crystal, case, method, remark, shortest Pb–C distance around Pb (×4) [Å], force constant k of the Pb–C stretch (4 nearest C atoms) [eV/Å²]
zinc-blende SiC, "lead incorporated on the silicon sublattice (Pb_Si), charge-neutral", PBEsol, "from a small supercell, whose images affect the defect strongly", 2.14, 11.6